Simulation summary

PET-MAD, in a cluster expansion on structures that the potential relaxed and DFT didn't gives KRe3O2N4 (Amm2) (pair: N O) a disordering temperature by a learned potential's cluster expansion of 603 K, a temperature of full disorder by a learned potential's cluster expansion of 629 K, a share of antisites at 1000 K by a learned potential's cluster expansion of 66.7 % and an ordering energy by a learned potential's cluster expansion of 34 meV per atom.
PET-OMATPES, in a cluster expansion on structures that the potential relaxed and DFT didn't gives layered Li2MnO3 (C2/m) a disordering temperature by a learned potential's cluster expansion of 3008 K and an ordering energy by a learned potential's cluster expansion of 158 meV per atom.
PET-OMATPES, in a cluster expansion on structures that the potential relaxed and DFT didn't gives MnNiGe (P4/nmm) (pair: Mn Ni) a disordering temperature by a learned potential's cluster expansion of 2945 K, a share of antisites at 1000 K by a learned potential's cluster expansion of 0.9 % and an ordering energy by a learned potential's cluster expansion of 114 meV per atom.
PET-OMATPES, in a cluster expansion on structures that the potential relaxed and DFT didn't gives Mn2Rh4AlSi (P4/mmm) (pair: Al Mn) a disordering temperature by a learned potential's cluster expansion of 1794 K, a share of antisites at 1000 K by a learned potential's cluster expansion of 5.8 % and an ordering energy by a learned potential's cluster expansion of 35 meV per atom.
PET-MAD, in a cluster expansion on structures that the potential relaxed and DFT didn't predicts that AcSbTe (Pnma) (pair: Sb Te) has a disordering temperature by a learned potential's cluster expansion of 3299 K, a share of antisites at 1000 K by a learned potential's cluster expansion of 0.6 % and an ordering energy by a learned potential's cluster expansion of 133 meV per atom.
PET-MAD, in a cluster expansion on structures that the potential relaxed and DFT didn't gives monoclinic BaSi3P2Se4 (C2) (pair: P Se) (remark: or higher) a disordering temperature by a learned potential's cluster expansion of 4000 K and a temperature of full disorder by a learned potential's cluster expansion of 4000 K.
PET-OMATPES, in a cluster expansion on structures that the potential relaxed and DFT didn't predicts that rhombohedral FeCrO3 (R-3) (pair: Cr Fe) has a disordering temperature by a learned potential's cluster expansion of 438 K, a temperature of full disorder by a learned potential's cluster expansion of 456 K, a share of antisites at 1000 K by a learned potential's cluster expansion of 50 % and an ordering energy by a learned potential's cluster expansion of 10 meV per atom.
PET-MAD, in a cluster expansion on structures that the potential relaxed and DFT didn't predicts that tetragonal LiAlSiO4 (I-4) (pair: Al Si) has a disordering temperature by a learned potential's cluster expansion of 3205 K, a share of antisites at 1000 K by a learned potential's cluster expansion of 0.0 % and an ordering energy by a learned potential's cluster expansion of 66 meV per atom.